Within r2SCAN, tetragonal MnFeCo4Ge2 in P4/mmm is found to have a net magnetic moment of 1.38 μB/atom.
Within r2SCAN, SmNiGe in P4/nmm (remark: 4f moments left out) is found to have a net magnetic moment of 0.00 μB/atom.
Within PBE, a (110)-oriented cubic Ru2VSi surface in Fm-3m is found to have a work function of 4.60 eV.
Within HSE06, tetragonal NaYPo2 in I41/amd is found to have a computed least direct gap of 1.44 eV.
a (210)-oriented orthorhombic TaRuP surface in Pnma was studied in PET-MAD, where its adsorption energy of whole N2 by a learned potential, which relaxed the structures equals -0.72 eV.
rhombohedral NaAgBr2 in R-3m was studied in r²SCAN+rVV10, where its volume equals 24.6 Å³/atom.
pyrolusite (MnO2) was studied in r2SCAN, where its net magnetic moment equals 0.00 μB/atom.
Within r²SCAN+rVV10, monoclinic Na2Eu3 in C2/m is found to have a largest atomic moment of 7.38 μB, a magnetisation of 0.00 T, a size of the spin polarisation at Fermi level of 0.0 % and a lead of parallel spins over the best other order of -24.5 meV per magnetic atom.